DFT results

DFT (LDA) run on AlBN2 [Pm, no. 6], +1.2% (001) biaxial strain finished: average in-plane stress (tensile positive) = 3.557 GPa
DFT (PBEsol) run on FeCo2NiB2 [Cm], +1% biaxial strain in the (010) plane finished: lattice constant a = 6.997 Å, cell parameter along the b axis = 4.130 Å, lattice parameter c = 4.987 Å, volumetric mass density = 8.209 g/cm3, ⟨dNN⟩ = 2.101 Å, minimum distance from B to its nearest neighbors = 2.063 Å
PET-OMat-S (machine-learned potential) run on PtNi4CuAl6 [Pm] finished: G_VRH = 59.73 GPa, polycrystalline Young's modulus (Hill) = 158.7 GPa, νH = 0.329, polycrystalline longitudinal elastic wave velocity vl = 5.721 km/s, polycrystalline shear wave velocity = 2.891 km/s, θD from elastic constants = 413.7 K
DFT (PBE) run on body-centered cubic Ir (remark: doubtful) finished: total magnetic moment per atom = 0.5 μB per atom
DFT (r2SCAN) run on Ge5SiN8 [R-3m], -3.6% uniaxial strain along [1-100] (remark: doubtful) finished: hole effective mass (harmonic mean over directions) = 0.791 m0
DFT (PBEsol) run on Ti2NbVO8 [Immm], -1.6% biaxial strain in the (010) plane finished: total magnetic moment per atom = 0.2 μB per atom
DFT (PBE) run on Ti2Si3C5 [R3m, no. 160] finished: me* = 0.85 m0
r2SCAN+D4 run on CuPt-ordered GaP0.5As0.5 [R3m, no. 160] finished: average volume per atom = 21 A^3/atom
SevenNet-0+D3(BJ) (machine-learned potential) run on ordered Mg0.5Zn0.5Cl2 [P2/m, no. 10] finished: lowest optical phonon frequency at Γ (imaginary shown as negative) = 87.81 cm⁻¹
r2SCAN+D3(BJ) run on WNbS4 [Cm, no. 8] finished: near-Fermi-level density of states (DOS, window half-width ≈ 0.2 eV) = 0.395 states/eV per atom
PBEsol0 run on In2Te3 [Imm2], +3% uniaxial strain along [001] finished: theoretical bandgap = 1.2 eV; vs experiment: unstrained In2Te3 (sphalerite, high-temperature, F-43m): band gap = 1.0 eV (298 K, approximate)
PBE+D3(BJ) run on ordered WS1.5Se0.5 [P3m1, no. 156], 1.5 GPa finished: average volume per atom = 18 A^3/atom
DFT (PBE) run on LaNiAl3 [I4mm] finished: average volume per atom = 19 A^3/atom
DFT (r2SCAN) run on C15 V2Zr finished: theoretical bandgap = 0.0 eV; vs experiment: band gap = 0 eV (a metal, no gap)
GW (G₀W₀@PBE) run on Al3P2As [P3m1, no. 156] finished: theoretical bandgap = 2.0 eV
DFT (PBEsol) run on AlCoRuTa [P4mm, no. 99], -0.75% (001) biaxial strain finished: lattice constant a = 3.044 Å, lattice parameter c = 5.827 Å, volumetric mass density = 11.32 g/cm3, ⟨dNN⟩ = 2.577 Å, minimum distance from Co to its nearest neighbors = 2.567 Å, longest Co–neighbour distance in the first coordination sphere = 3.044 Å